* Cs2Te3 in No. 36: DFT-r2SCAN r2SCAN electronic dielectric constant 6.44
* RaCaDy4O8 in Pmc21: DFT-r2SCAN r2SCAN electronic dielectric constant 4.00